First-principles data

SiCl3OCH(CH3)2 adsorbed on Si-terminated C54-TiSi2(111) was studied in rev-vdW-DF2 (remark: this method missed its lab check), where its adsorption energy (negative values indicate binding) equals -0.58 eV and its E_f vs. CH₄(g), H₂O(g), SiH₄(g), HCl(g) and H₂(g) equals -1.85 eV.

The reaction Al-O + HBr → Al-Br + H-O of one molecule with one Al-O bond in Al₂O₃ with an amorphous structure (one typical bond, r = 1.74 Å, θ(Al–O–Al) = 114°/116° to it, nearest neighbors of attacked Al: 4 O, of leaving O: 3 Al) was studied in r2SCAN on r2SCAN+rVV10 geometries (remark: the same calculation in r2SCAN+rVV10 missed its lab check on reaction energies; a learned potential made the glass; other bonds change too; the search is unsure in glasses with a metal; the attacked bond doesn't fully break), where its net reaction energy E_rxn (reference: molecule in vacuum and empty glass matrix, negative values favorable) equals 1.54 eV.

the ligand-exchange pathway from TiF₄ + AlI₃ to TiF₃I + AlFI₂ in the gas phase was studied in PBE0-D3(BJ)//ωB97X-D3(BJ) (remark: not checked against measurements), where its enthalpy of reaction at 298 K equals 13.3 kJ/mol.

Within r²SCAN, hexagonal SiC (4H, P6₃mc) with 1.0×10²¹ Sn atoms/cm³ occupying 2.08% of the C positions (r2SCAN cell dimensions of the dopant-free crystal, periodic neutral dopants, h site 4-fold coordinated by Si, local point group 3m, spin-orbit effects excluded) (remark: not checked against measurements) is found to have a calculated bandgap of the undoped material of 2.605 eV.

Within r2SCAN ΔSCF on r2SCAN+rVV10 geometries, a surface Mo atom (bonded to 10 Mo, and to C and O of the adsorbate; 0.1 Å above the adsorbate-free surface's top heavy atom) beside intact adsorbed EtCOOH on bare Mo(110) slab (coverage 0.89 × 10¹⁴ cm⁻²) (remark: its lab check passed, but had no case like this) is found to have a Mo 3d5/2 core-level binding energy relative to EF (calibrated against one experimental peak) of 227.79 eV, a ΔBE(Mo 3d5/2) vs. the substrate peak of -0.11 eV, a Mo 3d5/2 XPS shift due to initial-state effects, measured from the substrate's own peak of 0.02 eV and a final-state component of the Mo 3d5/2 CLS (referenced to the substrate line) of -0.13 eV.

Within DFT-LDA, Pca2₁ Hf₀.₅Zr₀.₅O₂ with Lu on 6.25% and Ta on 6.25% of the cation sites (zero pressure, single Hf₁₄Zr₁₄Lu₂Ta₂O₆₄ SQS realization, uniform (no nucleation or domain walls) switching via Pbcm with through-plane O displacement past the cations) (remark: the same calculation in r2SCAN+rVV10 missed its lab check; real films switch at far lower fields) is found to have an intrinsic switching field from the maximum slope of the energy path, forward of 16.9 MV/cm and an intrinsic coercive field from the maximum slope of the switching path, backward of 17.0 MV/cm.

The B-H pair (B_Ge–Hᵢ) in zinc-blende Si₀.₅Ge₀.₅ (ordered alloy, charge state 0, C_3v symmetry) was studied in RPBE at r2SCAN's lattice, where its length of the H–B bond at the defect center in a supercell of 64 lattice sites with single-k-point sampling equals 1.334 Å.

An In atom (neighbours O at 2.12, 2.16, 2.16 and 2.18 Å; H at 1.75 Å; nearest metal Ga at 3.24 Å; 1.75 Å from the defect) at interstitial H (charge -1; as H on metal; nearest metals In at 1.7 Å, Ga at 2.5 Å, Ga at 2.6 Å, Zn at 3.2 Å and Ga at 3.3 Å) in amorphous oxide with a metal composition of In:Ga:Zn = 2:2:1 was studied in HSE06 ΔSCF on r2SCAN geometries (remark: not checked against measurements; a learned potential made the glass; usually not the lowest form at this charge; includes a lasting rearrangement of the glass; without the cell's charged background, about 0.2 eV higher per unit of positive charge), where its In 3d core-level shift (CLS) from the mean In binding energy in the pristine film equals -0.37 eV.

Within optB88-vdW//r2SCAN+rVV10, tricarbonyl(trimethylenemethane)ruthenium adsorbed on a full inhibitor layer of butanal (bound by butanal → C4H7O* + ½ H2; 5.6 per nm²), less one molecule per cell, on clean TiN(100) (simulation cell cross-section 1.78 nm²) (remark: not checked against measurements) is found to have a molecular adsorption energy (negative if bound) of -0.64 eV.

Zr_Al at the (111) CTB in Al (Fm3̄m, No. 225) (bulk site taken as the zero of energy) was studied in r2SCAN (VASP) (remark: not checked against measurements; the reference site may not be converged), where its segregation energy in a hexagonally stacked layer 0.0 Å from the fault centre equals -0.057 eV, its E_seg (cubic stacking, 2.3 Å from the fault midplane) equals -0.029 eV, its E_seg (cubic stacking, 4.6 Å from the fault midplane) equals 0.081 eV and its E_seg (cubic stacking, 6.9 Å from the fault midplane) equals 0.072 eV.

one chromium atom on an unsupported 1H-phase MoS₂ monolayer with one sulfur vacancy on the upper side was studied in rev-vdW-DF2 on r2SCAN+rVV10 geometries (remark: not checked against measurements; assumes that the spin changes freely), where its crossing barrier from the upper face to the lower face, with the landed adatom as initial state equals 2.93 eV and its ΔE‡ for upward passage through the sheet, relative to the landing site on the lower face equals 1.83 eV.

Within scalar-relativistic Hartree-Fock, an isolated pair of neutral Zn and Ta atoms (lowest electronic state found, spin-unrestricted) (remark: unlike r2SCAN's) is found to have a net number of unpaired electrons at 0.8 Å of 5.